According to DFT (r2SCAN), NiPtZnAl (P4mm) has a (ρλ)_max (worst transport axis) of 12.0 ×10⁻¹⁶ Ω m².

At the r2SCAN+rVV10 level, AuSe₃ (Pnma) shows a (ρλ)_max (worst transport axis) of 144 ×10⁻¹⁶ Ω m².